DFT results

formula & symmetry & case & theory & remark & result \\
\hline
CH4* → CH3* + H* on Mo(110) precovered with 5.3 × 10¹⁴ CH3 cm⁻² & - & cell cross-section 1.12 nm^2 & harmonic transition-state theory on r2SCAN+rVV10//rev-vdW-DF2 & the same calculation in rev-vdW-DF2 missed its lab check on clean surfaces' barriers; the barrier may be too high, as the path starts above the reactants' lowest state & log10 of the forward rate constant in s⁻¹ (200 °C) 0.0; log10 of the forward rate constant in s⁻¹ (300 °C) 1.8; log10 of the forward rate constant in s⁻¹ (400 °C) 3.0; log10 of the backward rate constant in s⁻¹ (300 °C, per site at unit coverages) 3.4; log10 of the reaction probability per collision from the gas (300 °C, if the layer doesn't block it) -9.6 \\
diamond cubic Si & - & N–Ni defect pair (N_Si–Ni_i), most stable geometry for each charge state & DD-r2SCAN & - & lowest principal value of the elastic dipole (positive if it expands the crystal) (charge +1, Fermi level at the valence band top) -12.8 eV; middle principal value of the elastic dipole (positive if it expands the crystal) (charge +1, Fermi level at the valence band top) -11.3 eV; highest principal value of the elastic dipole (positive if it expands the crystal) (charge +1, Fermi level at the valence band top) 1.3 eV \\
CoAl & Pm-3m & free-standing 0.8 nm thick (110) film, 4 atomic layers, with 8.9 F atoms/nm² adsorbed in an ordered layer on the top face, 300 K, current along [001] & RPBE on rescaled PBEsol geometries & not checked against measurements & ballistic conductance per width (Fermi level shifted by -0.2 eV) 10.5 G₀/nm; ballistic conductance per width (Fermi level shifted by -0.1 eV) 9.97 G₀/nm; ballistic conductance per width (Fermi level shifted by +0.1 eV) 7.51 G₀/nm; ballistic conductance per width (Fermi level shifted by +0.2 eV) 6.35 G₀/nm \\
cubic CoSi2 & Fm-3m & W in an interstitial position (W_i) & RPBE + defect scattering theory & not checked against measurements & residual resistivity in the dilute limit 13.4 μΩ cm per at.% \\
titanium-doped Hf0.5Zr0.5O2 in the polar Pca2_1 phase, Ti on 6.25% of cation sites & - & (001) film with ε_xx = ε_yy = -2% in the film plane, one Hf15Zr15Ti2O64 SQS supercell, homogeneous reversal via space group Pbcm, O atoms traversing the cation planes & r2SCAN+rVV10 & - & volume per cation site (at the transition state) 32.08 Å³; calculated band gap (at the transition state) 3.45 eV \\
SiGe (space group F-43m) doped with 3.7×10²⁰ cm⁻³ Sn occupying 1.56% of the Si sublattice & - & ordered alloy, periodically repeated neutral dopants, lattice constants fixed at the undoped r2SCAN values, no SOC & TASK on r2SCAN geometries & the same calculation in HSE06 missed its lab check & calculated change in the band gap on doping (between the host-like band edges) -0.019 eV \\
amorphous HfO2 (6.7 F nm⁻²) & - & etch step *HfF4 + HCl(g) → *HfF4-Cl + H (on 1 O) (HCl splitting its H-Cl bond), one Hf at the site coordinated before the step to O at 1.96, 2.03 and 2.03 Å and F at 2.16, 2.18, 2.25 and 2.43 Å, 1.19 nm² simulation cell & HSE06-D3(BJ)//r2SCAN+rVV10 & not checked against measurements; a barrierless path may exist; a higher saddle may lie on the way; one patch of a glass that a learned potential made; one site of one small amorphous model; the saddle covers only a later part of the step; the saddle may be that of another motion; the surface is metastable, as it has a lower form & activation barrier (from the start of the path) 0.38 eV; transition-state energy (relative to the separated reactants) -0.73 eV \\
adsorbate-free Ir (111) facet & - & Cl atom (bonded to 3 Ir of the surface; one of 2 alike) of reacted SOCl2 (split into OS (on Ir) and 2 × Cl (on Ir)), adsorbed at an areal density of 0.98/nm² & RPBE ΔSCF on r2SCAN+rVV10 geometries & not checked against measurements; other products may be lower & core-level Cl 2p3/2 binding-energy shift (relative to Cl bonded to S in gaseous SOCl2, after adding the adsorbate-free surface's work function) -2.19 eV \\
Hf0.5Zr0.5O2 in the polar orthorhombic (Pca2₁) phase with anion-site N (6.25%) and compensating vacancies on 3.12% of the O sites & - & stress-free, one Hf16Zr16O58N4 SQS, monodomain, 1 = long axis, 3 = polarization direction with fluorite as the nonpolar reference & r2SCAN+rVV10 & functionals disagree widely & clamped-ion piezoelectric constant e33 0.54 C/m²; internal-strain part of the piezoelectric constant e33 -0.72 C/m² \\
InGaZnO4 in a low-density amorphous state at 4.75 g/cm³ & - & Ga atom (bonded to 4 O; 3.19 Å from the defect) at interstitial H (charge -1; as H on metal; nearest metals In at 1.9 Å, In at 1.9 Å, Ga at 3.2 Å, Ga at 3.2 Å and Zn at 3.3 Å) & r2SCAN & such values missed their lab check; a learned potential made the glass; usually not the lowest form at this charge; includes a lasting rearrangement of the glass & quadrupole coupling C_Q of ⁷¹Ga 16.2 MHz; field-gradient asymmetry η 0.70 \\
amorphous Al2O3 with 7.2 OH per 100 Å² of surface & - & methanesulfonic acid adsorbed, supercell area 1.11 nm², p_gas = 10 Pa & transition-state theory on rev-vdW-DF2//r2SCAN+rVV10 & not checked against measurements; one patch of a glass that a learned potential made; the slab has a lower form & log10 of the equilibrium fractional coverage by the intact molecule, ignoring reactions (250 °C) -1.7 \\
hexagonal AlN & P63mc & Ge on Al's site at the prismatic stacking fault on (11-20), shift vector 1/2[1-101], supercell charge +1 & r2SCAN & not checked against measurements & segregation energy (on the site nearest the fault plane, negative if bound) 0.062 eV; segregation energy (on the lowest site near the fault, negative if bound) -0.078 eV \\
amorphous In-Ga-Zn oxide (In:Ga:Zn = 1:3:6) & - & Zn atom (bonded to 4 O; 2.71 Å from the defect) at interstitial H (charge -1; as a hydroxyl; nearest metals Ga at 2.3 Å, Zn at 2.4 Å, Zn at 2.7 Å, Zn at 2.8 Å and In at 3.0 Å) & r2SCAN & such values missed their lab check; a learned potential made the glass; metals trap two of the electrons, and in HSE06 such forms are almost never as stable as charge +1 & quadrupole coupling C_Q of ⁶⁷Zn 26.7 MHz; field-gradient asymmetry η 0.77 \\
HN(CH3)2 adsorbed on the N termination of epsilon-TaN(10-11) & - & - & detailed balance with unit sticking on r2SCAN+rVV10//rev-vdW-DF2 & the same calculation in rev-vdW-DF2 missed its lab check on binding energies & log10 of the desorption rate constant in s⁻¹ (200 °C) -4.4; log10 of the desorption rate constant in s⁻¹ (300 °C) -0.7; log10 of the desorption rate constant in s⁻¹ (400 °C) 1.8 \\
dissociation of adsorbed SiClI2 into SiI2* and Cl* on Si-terminated NbSi2(10-12) & - & - & rev-vdW-DF2 & not checked against measurements; the surface itself rearranges & reaction energy (each species adsorbed separately) -0.41 eV \\
amorphous indium gallium zinc oxide with an atomic ratio of In:Ga:Zn = 5:1:6 & - & O atom (neighbours In at 2.14 Å (which has 5 O), In at 2.14 Å (5 O), In at 2.20 Å (5 O), Zn at 2.33 Å (4 O); 2.58 Å from the defect) at an O vacancy holding two H (charge 0; as two H on metals; the missing O was bonded to 3 In; nearest metals In at 2.0 Å, In at 2.4 Å, In at 2.5 Å, In at 2.6 Å and In at 3.1 Å) & r2SCAN ΔSCF & not checked against measurements; a learned potential made the glass; includes a lasting rearrangement of the glass & core-level O 1s binding-energy shift (relative to its element's mean in the defect-free film) 0.03 eV \\